intermetallic WMo2(010) [C2/m, No. 12], 4.4 Å slab by PBEsol => work function 4.54 eV
Ti2CSn MAX phase, B atom occupying a C lattice site (BC), (0001) biaxial strain ε∥ = +1.6% (ordered-cell indexing), 12.5% B by PBEsol => a-axis lattice constant 3.190 Å, unit-cell edge length c 13.56 Å, mean distance between the dopant and its 6 nearest neighbours 2.186 Å, relative change in volume per atom 0.326 %
VLi2O2F(110) [C2/m, No. 12], 7.9 Å slab by PBE => CBM depth below vacuum 2.75 eV
CsRbH2 (cesium rubidium hydride) [R-3m, No. 166], (11-20) facet, 6.6 Å slab by PBE => theoretical energy band gap 1.81 eV
La4N3H3 [P2/m, No. 10] by PBEsol => a-axis lattice constant 5.971 Å, lattice parameter b 4.000 Å, unit-cell edge length c 7.005 Å, D_calc 5.965 g/cm3, average nearest-neighbor distance 2.437 Å, conventional-cell β 91.90 deg
intermetallic HfZrZn(110) [I4mm, No. 107], 11.4 Å slab by PBEsol => work function 4.24 eV
TaNbN2 (tantalum niobium nitride) [Imm2, No. 44], (100) facet, 10.1 Å slab by PBEsol => work function 4.82 eV
HfNi2Si2 (hafnium nickel silicide) [I4/mmm, No. 139], (100) facet, 5.6 Å slab by revPBE => surface energy γ 2.23 J/m2
Sr2Zr7O16 (strontium zirconium oxide) [R-3, No. 148], neutral interstitial H (H(i)), 25-atom simulation cell by PBEsol => maximum host-atom displacement 0.231 Å
CdLi2SiO4 [Pmm2, No. 25] by PBE0@PBE => theoretical energy band gap 3.97 eV
Mg2SnBr6 (magnesium tin bromide) [C2/m, No. 12], freestanding sheet, N = 2 layers by PBE+D3 => VBM depth below vacuum 6.28 eV
In4Se3S [P3m1], neutral Se vacancy (site 2 of 3), 32-atom cell by PBE+D3(BJ) => mean outward relaxation of the nearest neighbours around the defect -0.268 Å, maximum host-atom displacement 0.274 Å
TaMo3Se8 (tantalum molybdenum selenide), neutral Se vacancy (VSe) (site 2 of 4) in a sheet, 36-atom simulation cell by r2SCAN => work function 5.50 eV
ZrGeO4(001) [I41/a, No. 88], 10.7 Å slab by PBE => VBM depth below vacuum 7.50 eV
CrGeTe2 [P-3m1], (10-10) surface, 7.2 Å film by PBE => magnetic moment per atom 0.99 μ_B/atom
InGaAlP3 (indium gallium aluminum phosphide) [C2221, No. 20] by PBEsol => a-axis lattice constant 5.587 Å, lattice parameter b 16.81 Å, unit-cell edge length c 5.589 Å
ScTaO4 (scandium tantalum oxide) [I-4m2, No. 119], (100) facet, 3.9 Å slab by PBEsol => surface energy γ 0.74 J/m2
CdGeN2 [P3m1, No. 156] by PET-OMAD-S (machine-learned potential) => Voigt–Reuss–Hill shear modulus 50.05 GPa, E_VRH 132.7 GPa, C11 174.0 GPa, C12 83.41 GPa, C13 87.93 GPa, C33 315.1 GPa
GeSiO4 [P21, No. 4], neutral Ge-on-Si antisite (GeSi), 24-atom cell, chemical potentials of the pure elements by LAK (remark: doubtful: it includes the strain energy of another functional's geometry) => defect formation energy 3.90 eV
HfTiO4 [C2/m], (100) surface, 15.0 Å film by WC => CBM depth below vacuum 3.87 eV
LaYO3 (lanthanum yttrium oxide) [P3m1, No. 156], neutral La interstitial (La(i)), 30-atom cell, chemical potentials of the pure elements by PBEsol => defect formation energy 5.72 eV
wurtzite ZnO [P63mc], (10-10) surface, 8.4 Å film by PBEsol => CBM depth below vacuum 4.87 eV [experimental value: electron affinity = 4.6 eV (single crystal, (10-10) face, sputtered and annealed, extrapolated to time zero after annealing, ARUPS)]
Zr3HfSe7S [C2, No. 5] by GFN1-xTB (tight binding) (remark: doubtful) => electron effective mass m* 1.63 m_e
rock-salt MgSe [Fm-3m] by MACE-MPA-0 (machine-learned potential) => atomic volume 20.8 A^3/atom
MgO (magnesium oxide), (110) facet, 14.9 Å slab by r2SCAN (remark: doubtful: it includes the strain energy of another functional's geometry) => surface energy γ 2.50 J/m2 [experimental value: MgO (Fm-3m): mean surface energy = 1.15 J/m² (surface enthalpy, heat of solution)]
Ge5Sn3 [Pm], Ga substituting for Sn (site 3 of 3), 16.7% Ga by WC => density of states within about 0.4 eV of the Fermi energy 0.158 states/eV per atom
Te-I, neutral interstitial F (F(i)), 27-atom simulation cell by rev-vdW-DF2 => maximum host-atom displacement 0.260 Å
Na2Ag3Cl5 (sodium silver chloride) [C2/m, No. 12] by PET-OMAD-S (machine-learned potential) => Voigt–Reuss–Hill shear modulus 11.94 GPa, E_VRH 32.60 GPa
defect chalcopyrite Al2CdTe4, Zn atom occupying an Al lattice site (ZnAl) (site 2 of 2), substitution level 1/10 by LDA (remark: doubtful: it includes the strain energy of another functional's geometry) => ΔE_sub 1.34 eV
zinc-blende AlAs [F-43m] by PBE => heat of formation -0.49 eV/atom [experimental value: formation enthalpy = -27 kcal/mol]
ZrTiSi2 (zirconium titanium silicide) [Pmn21, No. 31], (100) facet, 7.5 Å slab by PBE => density of states within about 0.2 eV of the Fermi energy 0.598 states/eV per atom
intermetallic BeHg2Zn(001) [P21, No. 4], 6.3 Å slab by PW91 => density of states within about 0.2 eV of the Fermi energy 0.467 states/eV per atom